* reactant complex of the gas-phase protolysis Ru(acac)3 + HCl → Ru(acac)2Cl + Hacac, doublet; Hacac: acetylacetone (enol), acac: acetylacetonate: PW6B95-D3(BJ)//ωB97X-D3(BJ) (remark: not checked against measurements) relative enthalpy at 298 K (vs. separated reactants) -32.4 kJ mol⁻¹
* GaN(10-10) with each surface Ga terminated by one F and each surface N by one H, etch step *GaF + *NH + HF(g) + H2O(g) → *GaF-F + *NH-H + H2O(g) (HF splitting its H-F bond over GaF and NH, with H2O as the proton's relay), 0.99 nm² slab model: r2SCAN+rVV10 (remark: not checked against measurements; a higher saddle may lie on the way; the saddle covers only a later part of the step) Ea (from the adsorbed state) 1.63 eV, ΔETS vs. isolated reactants 0.22 eV, ΔE_overall (maximum of later-state minus earlier-state energy, incl. desorption) 2.12 eV
* a-Ga2O3, O atom (bonded to 3 Ga at 1.80 to 2.15 Å), defect-free, melt-quenched sample 6: r2SCAN (remark: such values missed their lab check; a learned potential made the glass) C_Q(¹⁷O) 5.17 MHz, η (EFG) 0.72
* a-InGaO (In:Ga = 1:2), O atom (bonded to 2 In and 2 Ga; 4.00 Å from the defect) at interstitial H (charge -1; as H on metal; nearest metals In at 1.8 Å, Ga at 2.3 Å, Ga at 2.5 Å, In at 3.0 Å and In at 3.1 Å): r2SCAN (remark: not checked against measurements; a learned potential made the glass; usually not the lowest form at this charge; without the cell's charged background, about 0.2 eV higher per unit of positive charge; with the core hole its sign may differ) initial-state contribution to the O 1s binding energy shift from the average over O atoms in the defect-free film 0.54 eV, change in the atom's initial-state O 1s binding energy on introducing the defect -0.10 eV
* reaction Al(CH3)3* → Al(CH3)2* + CH3* on Al/Ni-terminated NiAl(110) precovered with 2.1 PF3 per nm², lateral cell area: 0.94 nm²: optB88-vdW//rev-vdW-DF2 (remark: the same calculation in rev-vdW-DF2 missed its lab check on clean surfaces' barriers) forward activation barrier from the adsorbed reactant 0.22 eV, ETS relative to the gas-phase reactant -0.74 eV, ΔETS relative to the clean surface (gas-phase reference for both) -0.01 eV
* low quartz (silica), point defect Tc_Si, spin state with total moment 1 μB for defect charge +2 and 2 μB for defect charge +1: HISS (remark: this method missed its lab check) ε(2+/+) − Ev 0.93 eV, Ec − ε(2+/+) 8.04 eV
* hydroxylated monoclinic ZrO2(-111) surface (4.5 bridging OH/nm²), C atom (bonded to 2 H and 2 C; one of 4 alike) of intact adsorbed HexSH, areal coverage of 0.75 per square nanometer: HSE06 ΔSCF on r2SCAN+rVV10 geometries (remark: its lab check passed, but had no case like this; at best metastable, as a reacted form is lower) binding energy Eb of the carbon 1s level with respect to the vacuum level of the surface without adsorbates (calibrated to one measured line) 289.83 eV
* Ag at the coincidence boundary between Mo (110) and Ru (0001), substituting on the most compressed Mo site, solute coverage 1 atom/1.05 nm², coincidence of 15:16 surface cells, twist angle 24.7°, in-plane strain in Ru of 3% and 0.9%: r2SCAN (remark: not checked against measurements; an idealized interface, with no sites tried inside the Ru) segregation energy relative to a substitutional site in bulk Mo (negative = favorable segregation) -0.23 eV
* cubic ordered In0.25Al0.75As [No. 215], point defect Ti_i, ordered alloy: DD-RSH-CAM (remark: a lower state may be missing; this method missed its lab check) highest stable charge state 2 e, lowest value of q among the stable charge states 0.00 e
* am-HfO2 with a surface OH concentration of 6.7 per nm², C atom (bonded to 3 H and Al) of intact adsorbed AlMeCl2, areal coverage of 0.84 per square nanometer: r2SCAN on r2SCAN+rVV10 geometries (remark: one small patch, and a learned potential made the glass; partly dissociated, with a bond stretched by over 18%) initial-state Bader charge of C (no core hole) -0.69 e, Q_Bader of C (final state, incl. core-hole charge) -1.36 e, number of electrons gained by the adsorbate on core-hole formation from Bader analysis, which overestimates the charge transfer 0.12
* bulk ScF3 [Pm-3m], etch reaction ScF3(s) + 2 CH3SH(g) → ScF(SCH3)2(g) + 2 HF(g): ωB97M-V//r2SCAN+rVV10 (remark: only r2SCAN+rVV10 has a lab check's verdict) overall reaction energy, normalised to the number of atoms removed 5.71 eV
* reaction AlH(iPr-amd)* → AlH* + iPr-amd* on Al/Cu-terminated θ-CuAl2(101), iPr-amd: N,N'-diisopropylacetamidinate: optB88-vdW//rev-vdW-DF2 (remark: this method puts whole depositions too far uphill) ΔrE for separately adsorbed species 0.48 eV
* reaction Ni(dmap)2* → Ni(CH3N(CH3)CH2C(CH3)O)(dmap)* + H* on Ni/Si-terminated NiSi(111) precovered with 3.9 I per nm², 1.54 nm² cell, dmap: 1-dimethylamino-2-propoxide: RPBE//rev-vdW-DF2 (remark: the saddle has no imaginary mode on a rigid slab; the clean surface was searched harder than the layer) ΔETS relative to the clean surface (gas-phase reference for both) 1.94 eV
* K substituting for Au at the Σ7 (321)[-111] symmetric tilt grain boundary in fcc Au, one K atom per 0.32 nm² of boundary, pulled along its normal at 0 K with the lateral lattice held, 44-site bicrystal 5.1 Å across at its narrowest with boundaries 12 Å apart, strain counted from the clean bicrystal's length, tension positive: r2SCAN normal stress under 0% tensile strain -4.1 GPa, normal stress under 3% tensile strain 0.4 GPa, normal stress under 6% tensile strain 1.3 GPa, normal stress under 9% tensile strain 1.7 GPa, normal stress under 12% tensile strain 3.8 GPa, normal stress under 15% tensile strain 5.7 GPa
* gas-phase protolysis Ti(N(CH3)2)3Cp + N2H4 → Ti(N(CH3)2)2(NH2NH)Cp + HN(CH3)2: PBE0-D3(BJ)//ωB97X-D3(BJ) (remark: the same calculation in ωB97M-V missed its lab check on transition metals' reaction enthalpies) ΔHr(T = 298 K) -7.8 kJ mol⁻¹
* hexagonal aluminum nitride [No. 186], N interstitial at a threading edge dislocation, Burgers vector 1/3⟨11-20⟩, line along [0001], glide plane (1-100), core structure: 4 ring, one defect per 10.0 Å of line: r2SCAN distance from the dislocation core center to the most stable site, q = -1 0.3 Å, excess Voronoi volume of its most stable site in the clean dislocation core, for charge state -1 7.8 %
* bare W(110) substrate, ordered monolayer of the thiol C8H18S (R-SH → RS* + ½ H2, R = octyl), areal density 3.54 nm⁻², 1-molecule supercell: r2SCAN+rVV10 on rev-vdW-DF2 geometries (remark: this kind of calculation missed its lab check; such changes were mostly too negative) work function difference (coated minus uncoated) -1.91 eV
* amorphous phase of In-Ga-Zn-O with 5:1:3 cation stoichiometry, O atom (bonded to 2 In and 1 Zn; 2.96 Å from the defect) at an O vacancy holding one H (charge -1; as H on metal; the missing O was bonded to 2 In and 2 Zn; nearest metals In at 1.6 Å, In at 2.0 Å, Zn at 2.1 Å, Zn at 3.2 Å and Zn at 3.5 Å): HSE06 on r2SCAN geometries (remark: such values missed their lab check; a learned potential made the glass; metals trap two of the electrons, and in HSE06 such forms are almost never as stable as charge +1; the sign means little, as η is near 1) C_Q(¹⁷O) -3.18 MHz
* amorphous In-Ga-Zn oxide (In:Ga:Zn = 1:2:1), O atom (bonded to 2 Ga and 1 Zn at 1.86 to 2.02 Å), defect-free, quenched sample 7: r2SCAN (remark: such values missed their lab check; a learned potential made the glass; the sign means little, as η is near 1) C_Q(¹⁷O) 3.58 MHz, η (EFG) 0.90
* Al3Ir [P63/mmc], free-standing 0.83 nm thick (10-10) film, 7 atomic layers, both faces Al-terminated, 300 K, current along [1-210]: PBEsol + non-self-consistent spin-orbit coupling on rescaled r2SCAN geometries (remark: not checked against measurements) ballistic-limit G/W 3.67 G₀/nm, ballistic conductance per unit cross-sectional area 0.342 ×10¹⁵ S/m², (G_bal/A)/(G_bal/A)_bulk 1.28, conductivity ratio σ/σ_bulk assuming equal, constant relaxation times 1.46
* a-InZnO (In:Zn = 1:5), O atom (bonded to 2 In and 2 Zn; 2.96 Å from the defect) at an O vacancy with one H 2.2 Å away (charge -1; as H on metal; the missing O was bonded to 4 Zn; the metals nearest to the vacant site are Zn at 1.6 Å, Zn at 1.6 Å, Zn at 1.9 Å, Zn at 2.3 Å and Zn at 3.4 Å): HSE06 on r2SCAN geometries (remark: such values missed their lab check; a learned potential made the glass; it may ionize in a larger cell; metals trap two of the electrons, and in HSE06 such forms are almost never as stable as charge +1) C_Q(¹⁷O) 3.08 MHz
* hexagonal cadmium sulfide, point defect Pt_Cd: r2SCAN+rVV10 (remark: the spin is unsure) no. of unpaired electrons for defect charge 0 2, no. of unpaired electrons for defect charge -1 1, m_loc(Pt), q = 0, PAW-sphere projection 0.99 μB, m_loc(Pt), q = -1, PAW-sphere projection 0.49 μB
* gaseous CFBr3, name: tribromofluoromethane: binary-encounter-Bethe (BEB) theory on G0W0 levels//ωB97X-D3(BJ) (remark: not checked against measurements) rate coefficient for ionization by electron impact (Maxwell–Boltzmann distribution, k_BT_e = 2 eV) 3.7e-16 m³/s, rate coefficient for ionization by electron impact (Maxwell–Boltzmann distribution, k_BT_e = 3 eV) 3.3e-15 m³/s, rate coefficient for ionization by electron impact (Maxwell–Boltzmann distribution, k_BT_e = 5 eV) 2.2e-14 m³/s, rate coefficient for ionization by electron impact (Maxwell–Boltzmann distribution, k_BT_e = 10 eV) 1.1e-13 m³/s
* amorphous InGaZnO4 of low density (5.24 g/cm³), O atom (bonded to 2 In and 2 Zn; 3.10 Å from the defect) at an O vacancy with one H 2.3 Å away (charge +1; as H on metal; the missing O was bonded to 1 In, 1 Ga and 1 Zn; the metals nearest to the vacant site are In at 2.1 Å, Zn at 2.4 Å, Ga at 3.3 Å, In at 3.5 Å and Zn at 3.7 Å): HSE06 on r2SCAN geometries (remark: such values missed their lab check; a learned potential made the glass; includes a lasting rearrangement of the glass) C_Q(¹⁷O) -2.42 MHz